Computed values

Within r2SCAN+rVV10, atomic Cl adsorbed on bare α-quartz SiO2(0001), closed by siloxane bridges (surface coverage 0.70 /nm²) is found to have a shortest nonbonded distance from adsorbate Cl to surface O of 2.61 Å.